DFT results

Within GGA-PBE, a sheet of PtSe2 (+0.75% biaxial strain in its plane) (remark: doubtful: it includes the strain energy of another functional's geometry) is found to have an energy relative to the unstrained cell of -3.652 meV/atom. Within GGA-PBE, a free-standing 2D crystal of Sb₂SeTe₂ (+0.5% biaxial strain in its plane) (remark: without LO-TO splitting) is found to have a highest zone-center phonon of 176 cm-1.